Within r²SCAN, Zr3Ni2Zn9 [Immm] is found to have an imaginary part of the dielectric constant due to interband transitions at 0.5 eV of 85, an imaginary part of the dielectric constant due to interband transitions at 0.75 eV of 50, an imaginary part of the dielectric constant due to interband transitions at 1 eV of 45, an imaginary part of the dielectric constant due to interband transitions at 1.25 eV of 30, an imaginary part of the dielectric constant due to interband transitions at 1.5 eV of 24 and an imaginary part of the dielectric constant due to interband transitions at 2 eV of 16.
Within r²SCAN, Sc3HfCo4 [Pmmm] is found to have a Hf magnetic moment of -0.28 Bohr magnetons.